compound & functional & remark & result & measured \\
\hline
PtTe$_{2}$/SnSe$_{2}$ monolayer & r2SCAN+rVV10 with HSE06 band edges & this method failed a lab check: a barrier's change between two contacts, against spectra & φ$_{Bn}$ 0.173 eV; φ$_{Bp}$ 1.262 eV & - \\
cubic CaF$_{2}$(111) with a cubic LaSb(100) overlayer & r2SCAN+rVV10 with HSE06 band edges & this method failed a lab check: a barrier's change between two metals on one substrate & φ$_{Bn}$ 2.88 eV; φ$_{Bp}$ 6.62 eV & - \\
Zn$_{0.9}$Hf$_{0.1}$O$_{1.1}$/Ge & r2SCAN with hybrid band edges & a learned potential made the glass; this method failed its lab check & conduction band discontinuity (barrier for electrons) 0.421 eV; valence band discontinuity (barrier for holes) 2.34 eV & - \\
Ni(111) on TiO2(001) (brookite structure) & r2SCAN+rVV10 with HSE06 band edges & - & φ$_{Bn}$ 0.73 eV & Ni on TiO2 (rutile): Schottky barrier for electrons = 1.1 eV (film, 298 K, effective barrier, thermally grown oxide on Ti, current-voltage) \\